| Crystal | Case | Functional | Remark | Result |
|---|---|---|---|---|
| α-Ga₂O₃ (R-3c) with a 6.25% Zr fraction on the Ga sublattice (2.6×10²¹ cm⁻³) | periodic array of neutral dopants, at the undoped r2SCAN lattice, no spin-orbit coupling | LAK on r²SCAN geometries | the same calculation in HSE06 missed its lab check; dopant states pin the Fermi level, so the carrier count is an estimate | m*_opt (undoped host, rigid bands, same electron concentration) 0.507 m₀; unscreened plasma energy E_p for an equal density of conduction electrons in the frozen band structure of the undoped crystal 2.45 eV |
| Cl-doped 2H-WSe₂ (P63/mmc) with 1% of Se sites substituted (3.2×10²⁰ cm⁻³) | bulk layered crystal, periodic array of neutral dopants, at the undoped r2SCAN+rVV10 lattice, no spin-orbit coupling | LAK on r²SCAN+rVV10 geometries | the same calculation in HSE06 missed its lab check | m*_opt (undoped host, rigid bands, same electron concentration) 0.542 m₀; unscreened plasma energy E_p for an equal density of conduction electrons in the frozen band structure of the undoped crystal 0.906 eV |
| AlSb (F-43m) at 6.25% Te occupancy of the Sb site (1.1×10²¹ Te atoms per cm³) | periodic array of neutral dopants, at the undoped r2SCAN+rVV10 lattice, no spin-orbit coupling | LAK on r²SCAN geometries | the same calculation in HSE06 missed its lab check | m*_opt (undoped host, rigid bands, same electron concentration) 0.413 m₀; unscreened plasma energy E_p for an equal density of conduction electrons in the frozen band structure of the undoped crystal 1.89 eV |
| Br-doped 2H-MoSe₂ (P63/mmc) with 1% of Se sites substituted (3.2×10²⁰ cm⁻³) | bulk layered crystal, periodic array of neutral dopants, at the undoped r2SCAN+rVV10 lattice, no spin-orbit coupling | r²SCAN on r²SCAN+rVV10 geometries | the same calculation in HSE06 missed its lab check; the sampled k-points may miss some valleys | electron optical mass in the jellium-doped pure host at equal carrier density 0.636 m₀; bare plasma energy of the jellium-doped host at the same electron density 0.837 eV |
| Se-substituted GaAlAs₂ (P-4m2, 1.56% of As atoms replaced, dopant density 3.4×10²⁰ cm⁻³) | ordered alloy, periodic array of neutral dopants, at the undoped r2SCAN lattice, no spin-orbit coupling | TASK on r²SCAN geometries | the same calculation in HSE06 missed its lab check; the sampled k-points may miss some valleys | electron optical mass in the jellium-doped pure host at equal carrier density 0.281 m₀; bare plasma energy of the jellium-doped host at the same electron density 1.30 eV |
| P-3m1 HfS₂ doped with 1.7×10^21 cm^-3 N on S sites (5.56% substitution) | bulk layered crystal, periodic array of neutral dopants, at the undoped r2SCAN+rVV10 lattice, no spin-orbit coupling | LAK on r²SCAN+rVV10 geometries | the same calculation in HSE06 missed its lab check | m_opt (pristine host, rigid-band model, equal hole density) 0.929 m₀; unscreened ħω_p (undoped host, rigid bands, same hole concentration) 1.57 eV |
| BAs (F-43m) at 6.25% S occupancy of the As site (2.3×10²¹ S atoms per cm³) | periodic array of neutral dopants, at the undoped r2SCAN lattice, no spin-orbit coupling | HSE06 on r²SCAN geometries | this method missed its lab check | m*_opt (undoped host, rigid bands, same electron concentration) 0.392 m₀; unscreened plasma energy E_p for an equal density of conduction electrons in the frozen band structure of the undoped crystal 2.83 eV |
| BAs (F-43m) at 6.25% Ge occupancy of the B site (2.3×10²¹ Ge atoms per cm³) | periodic array of neutral dopants, at the undoped r2SCAN lattice, no spin-orbit coupling | TASK on r²SCAN geometries | the same calculation in HSE06 missed its lab check | m*_opt (undoped host, rigid bands, same electron concentration) 0.388 m₀; unscreened plasma energy E_p for an equal density of conduction electrons in the frozen band structure of the undoped crystal 2.85 eV |
| heavily doped AlP (F-43m) with 3.12% substitution of Al by Ge ([Ge] = 7.6×10²⁰ cm⁻³) | periodic array of neutral dopants, at the undoped r2SCAN lattice, no spin-orbit coupling | TASK on r²SCAN geometries | the same calculation in HSE06 missed its lab check; dopant states pin the Fermi level, so the carrier count is an estimate | m*_opt (undoped host, rigid bands, same electron concentration) 0.339 m₀; unscreened plasma energy E_p for an equal density of conduction electrons in the frozen band structure of the undoped crystal 0.725 eV |
| GaP (F-43m) at 6.25% Se occupancy of the P site (1.5×10²¹ Se atoms per cm³) | periodic array of neutral dopants, at the undoped r2SCAN lattice, no spin-orbit coupling | r2SCAN | the same calculation in HSE06 missed its lab check; the sampled k-points may miss some valleys | electron optical mass in the jellium-doped pure host at equal carrier density 0.401 m₀; bare plasma energy of the jellium-doped host at the same electron density 2.30 eV |
| BAs (F-43m) at 3.12% Sn occupancy of the B site (1.1×10²¹ Sn atoms per cm³) | periodic array of neutral dopants, at the undoped r2SCAN lattice, no spin-orbit coupling | r2SCAN | the same calculation in HSE06 missed its lab check | m*_opt (undoped host, rigid bands, same electron concentration) 0.373 m₀; unscreened plasma energy E_p for an equal density of conduction electrons in the frozen band structure of the undoped crystal 2.06 eV |
| antimony-doped TiO₂ in the anatase (I41/amd) structure (Sb on 1.56% of Ti sites, 4.6×10²⁰ Sb atoms per cm³) | periodic array of neutral dopants, at the undoped r2SCAN lattice, no spin-orbit coupling | LAK on r²SCAN geometries | the same calculation in HSE06 missed its lab check | m*_opt (undoped host, rigid bands, same electron concentration) 0.801 m₀; unscreened plasma energy E_p for an equal density of conduction electrons in the frozen band structure of the undoped crystal 0.887 eV |
| Mg-substituted InAlP₂ (P-4m2, 3.12% of Al atoms replaced, dopant density 3.4×10²⁰ cm⁻³) | ordered alloy, periodic array of neutral dopants, at the undoped r2SCAN lattice, no spin-orbit coupling | r2SCAN | the same calculation in HSE06 missed its lab check | m_opt (pristine host, rigid-band model, equal hole density) 0.589 m₀; unscreened ħω_p (undoped host, rigid bands, same hole concentration) 0.893 eV |
| lanthanum-doped c-SrTiO₃ (Pm-3m) (La on 12.5% of Sr sites, 2.1×10²¹ La atoms per cm³) | periodic array of neutral dopants, at the undoped r2SCAN lattice, no spin-orbit coupling | TASK on r²SCAN geometries | the same calculation in HSE06 missed its lab check; forms that distort the whole host were lower | m*_opt (undoped host, rigid bands, same electron concentration) 0.803 m₀; unscreened plasma energy E_p for an equal density of conduction electrons in the frozen band structure of the undoped crystal 1.90 eV |